Computed values

When a perovskite superlattice with BaTiO3 and BaSnO3 layered parallel to the (001) plane (1 and 1 cation planes in turn, stress-free, space group Amm2, pseudocubic axes a ≤ b) is calculated with r2SCAN+rVV10 (remark: not checked against measurements), the unit-cell edge length a is 4.092 Å, the lattice parameter b is 4.092 Å, the unit-cell dimension c is 4.027 Å, the V_f.u. is 67.43 Å^3, the mean octahedron–anion–octahedron bond angle is 175.2 ° and the max(abs(α − 90°), abs(β − 90°), abs(γ − 90°)) is 0.2 °.
When layered hexagonal (held flat) AlN with Zn on 12.5% of the cation sites and Sn on 12.5% of the cation sites (stress-free, one quasi-random Al36Zn6Sn6N48 cell) is calculated with DFT-PBEsol (remark: not checked against measurements), the unit-cell edge length a is 3.355 Å and the cell length c is 4.359 Å.
When zinc blende ZnS with Cd on 50% of the cation sites (stress-free, one quasi-random Zn24Cd24S48 cell) is calculated with DFT-r2SCAN (remark: not checked against measurements), the unit-cell edge length a is 5.629 Å.
We ran r2SCAN+rVV10 on layered hexagonal (held flat) AlN with Mg on 8.33% of the cation sites and Ti on 8.33% of the cation sites (clamped to the wurtzite phase's (0001) plane at -2% biaxial strain, one quasi-random Al40Mg4Ti4N48 cell) (remark: not checked against measurements) and found that its unit-cell edge length a is 3.084 Å and its cell length c is 4.516 Å.